DFT results

When Ti3Nb2C4 (space group C2/m) is calculated with r2SCAN meta-GGA, the RMS atomic displacement (C, a axis, 298 K) is 0.060 Å, the b-axis RMS displacement of C at 298 K is 0.058 Å and the u_rms,∥c(C, 298 K) is 0.060 Å.